180°-twisted PtS2 bilayer shifted halfway from AbC AcB to AbC BaC stacking, at -2% biaxial strain, sites lettered from the bottom, anions in capitals
functional: optB86b-vdW
remark: not checked against measurements; sensitive to the choice of valence shells
energy relative to AbC AcB stacking: 21.73 meV per unit cell
interlayer spacing between the facing atomic planes: 3.017 Å

an antiparallel bilayer of HfSe2 on ZrSe2 with its upper layer shifted 5/12 of the cell's long diagonal from AbC CbA stacking, sites lettered from the bottom, anions in capitals, strained to a common lattice, AbC AcB is at 1/3
functional: r2SCAN+rVV10
remark: not checked against measurements
energy relative to AbC AcB stacking: 7.74 meV per unit cell
interlayer spacing between the facing atomic planes: 3.224 Å
electrostatic potential step (vacuum above minus below): 70.9 mV